- Ti3NbN4 [Pmm2]: AM05 N(E) within ~0.2 eV of EF 0.802 states/eV per atom, largest on-site spin moment 0.033 μB
- YOs2P2 [I4/mmm]: DFT-r2SCAN N(E) within ~0.2 eV of EF 0.288 states/eV per atom
- BaAu3Si [I4mm]: AM05 N(E) within ~0.2 eV of EF 0.398 states/eV per atom
- Ta3NbW2Ag2 [Pmm2], on the lattice of Ta3NbW2Ru2: HISS+SOC N(E) within ~0.2 eV of EF 0.563 states/eV per atom